Computed values

A (001)-oriented surface of ThCrS3 (Pnma, #62) (film 11.7 angstroms in thickness) was studied in HISS (remark: not the ground state; doubtful), where its ionization energy equals 4.45 eV.
Substitutional Mg on the Li site (site 2 of 2) in Li2CaPbCl6 (R3, #146) (sublattice concentration 1/8) was studied in PBEsol, where its net spin moment of the cell equals 1 μB and its largest spin moment on one atom equals 0.308 μB.
A (100)-oriented surface of URh2Ge2 (P4/nmm, #129) (film 8.3 angstroms in thickness) was studied in rev-vdW-DF2 (remark: not the ground state), where its work function equals 4.48 eV.
Within PBEsol, the (11-20) surface of Sn2Ge3C (P3m1) (5.9 Å film) is found to have a work function of 4.42 eV.
Within r2SCAN+rVV10, a (010)-oriented surface of BaMnF4 (Cmc2_1, #36) (film 15.1 angstroms in thickness) (remark: not the ground state) is found to have an electron affinity of 1.67 eV.
Within HSE06, a (11-20)-oriented surface of SrNiF6 (R-3m, #166) (film 3.6 angstroms in thickness) is found to have a computed smallest direct gap of 4.363 eV.
A neutral Ba vacancy (9-fold site) in Ba3Ti2O6 (I4/mmm, #139) (44-atom cell, chemical potentials of the pure elements) was studied in PBEsol, where its formation energy equals 1.72 eV.
Within MACE-MPA-0 (machine-learned potential), NbMoCr2C2 (P4mm, #99) is found to have a shear modulus (Hill average) of 133.7 GPa, a Young's modulus (Hill average) of 350.0 GPa, an elastic constant C11 of 482.8 GPa, an elastic constant C12 of 286.8 GPa, an elastic constant C13 of 177.5 GPa and an elastic constant C33 of 505.7 GPa.
Within r²SCAN, a (110)-oriented surface of RuFeIrSi (F-43m, #216) (film 4.2 angstroms in thickness) is found to have a work function of 4.82 eV.
A (11-20)-oriented surface of LaYZn2In2 (P-3m1, #164) (film 7.0 angstroms in thickness) was studied in vdW-DF3-opt2, where its density of states within about 0.2 eV of the Fermi level equals 1.052 states/eV per atom.
Within r²SCAN, Re substituting for Ir in fcc Ir (Fm-3m) (1.85% Re) is found to have a lattice constant a of 3.844 Å, a mean distance from the doped site to its 12 nearest neighbours of 2.694 Å and a change in volume per atom of -0.001 %.
Within optB88-vdW, Y2LuAu5 (Amm2, #38) (remark: doubtful) is found to have a computed band gap of 0.00 eV.
Within PBEsol, a (010)-oriented surface of Sc6Sb5Se (C2/m, #12) (film 12.2 angstroms in thickness) is found to have a density of states within about 0.2 eV of the Fermi level of 0.469 states/eV per atom.
Within HISS, Pb6S2TeSe3 (Cm, #8) (remark: doubtful) is found to have an electron effective mass of 0.16 electron masses.
Within PBEsol, MoPt5 (P-62m, #189) is found to have a formation energy of -0.19 eV per atom.
Within r²SCAN, a (001)-oriented surface of Ru2CuAl3 (Pmma, #51) (film 12.6 angstroms in thickness) is found to have a mean distance to the nearest neighbour of 2.533 Å, a distance between the film's outermost nuclei of 10.54 Å and a shortest distance between two atoms of 2.512 Å.
A sheet of ScSb5Se3Te6 (Cm) (1 layer) was studied in r2SCAN+D3(BJ) (remark: doubtful), where its electron affinity equals 4.28 eV.
A (001)-oriented surface of orthorhombic BaCu2S2 (film 5.1 angstroms in thickness) was studied in SevenNet-l3i5+D3(BJ) (machine-learned potential), where its surface energy equals 0.78 J/m².
Within OFR2, Ti4Fe4CoIr3In4 (P-43m, #215) is found to have a density of states within about 0.4 eV of the Fermi level of 0.906 states/eV per atom, a spin polarisation near the Fermi level of -30.66 % and a largest spin moment on one atom of 1.960 μB.
Si substituting for Ge in Sc8Ge3BiTe4 (R-3m) (1 in 6) was studied in HSE06, where its density of states within about 0.4 eV of the Fermi level equals 0.194 states/eV per atom.
A nanosheet of Tl2ReBr6 (C2/m, #12) (1L) was studied in r2SCAN+rVV10 (remark: not the ground state), where its mean distance to the nearest neighbour equals 2.683 Å, its height between the outermost atoms equals 2.925 Å and its lattice constant a equals 7.257 Å.
Within r²SCAN, Al3GaSbAs3 (R3m) is found to have a formation energy of -0.47 eV per atom.
Within PBEsol, a (110)-oriented surface of Ti5TaIn4 (P4/mmm, #123) (film 8.3 angstroms in thickness) is found to have a density of states within about 0.2 eV of the Fermi level of 1.371 states/eV per atom.
Substitutional Ru on the vanadium site in AlVO4 (F-43m, #216) (sublattice concentration 1/4) was studied in PBEsol, where its net spin moment of the cell equals 1 μB and its largest spin moment on one atom equals 0.464 μB.